DFT results

Crystal & Symmetry & Theory & Remark & Result \\
\hline
KRbH2 & P4/mmm & PET-OMat-S (machine-learned potential) & - & elastic stiffness c44 1.95 GPa; Voigt-Reuss-Hill Poisson ratio ν$_{VRH}$ 0.267; polycrystalline longitudinal elastic wave velocity v$_l$ 3.211 km/s; speed of sound (shear waves, polycrystal) 1.812 km/s; Debye temperature derived from elastic moduli 214.5 K \\
rhombohedral Y$_2$Sc$_2$InN$_5$ & R3m, rhombohedral & PET-OMat-S+D3(BJ) (machine-learned potential) & - & elastic stiffness c44 104.8 GPa; Voigt-Reuss-Hill Poisson ratio ν$_{VRH}$ 0.236; polycrystalline longitudinal elastic wave velocity v$_l$ 7.511 km/s; speed of sound (shear waves, polycrystal) 4.417 km/s; Debye temperature derived from elastic moduli 623.8 K \\
cubic VMn & Pm-3m, cubic & GGA-PBE & - & elastic stiffness c44 85.75 GPa; Voigt-Reuss-Hill Poisson ratio ν$_{VRH}$ 0.292; polycrystalline longitudinal elastic wave velocity v$_l$ 7.331 km/s; speed of sound (shear waves, polycrystal) 3.975 km/s; Debye temperature derived from elastic moduli 577.4 K \\
rhombohedral CdZn$_4$S$_5$ & R3m, rhombohedral & Stillinger-Weber (force field) & - & elastic stiffness c44 24.88 GPa \\
rhombohedral RbClF$_2$ & R-3m, rhombohedral & PET-MAD-S 1.6 (machine-learned potential) & - & elastic stiffness c44 13.67 GPa; Voigt-Reuss-Hill Poisson ratio ν$_{VRH}$ 0.286; polycrystalline longitudinal elastic wave velocity v$_l$ 3.470 km/s; speed of sound (shear waves, polycrystal) 1.901 km/s; Debye temperature derived from elastic moduli 236.4 K \\
ScMnC2 & R-3m & SevenNet-0 (machine-learned potential) & doubtful: it relaxed to a cell whose proportions differ from the given one's by over 8% & elastic stiffness c44 102.8 GPa; Voigt-Reuss-Hill Poisson ratio ν$_{VRH}$ 0.336; polycrystalline longitudinal elastic wave velocity v$_l$ 7.682 km/s; speed of sound (shear waves, polycrystal) 3.823 km/s; Debye temperature derived from elastic moduli 597.0 K \\
rhombohedral CdBe$_4$S$_4$Te & R3m, rhombohedral & PET-OMat-S (machine-learned potential) & - & elastic stiffness c44 14.56 GPa; Voigt-Reuss-Hill Poisson ratio ν$_{VRH}$ 0.286; polycrystalline longitudinal elastic wave velocity v$_l$ 5.088 km/s; speed of sound (shear waves, polycrystal) 2.784 km/s; Debye temperature derived from elastic moduli 352.6 K \\
rhombohedral MgCoO$_2$ & R-3m, rhombohedral & rigid-ion Morse (force field) & - & elastic stiffness c44 92.55 GPa; Voigt-Reuss-Hill Poisson ratio ν$_{VRH}$ 0.252; polycrystalline longitudinal elastic wave velocity v$_l$ 7.652 km/s; speed of sound (shear waves, polycrystal) 4.408 km/s; Debye temperature derived from elastic moduli 687.1 K \\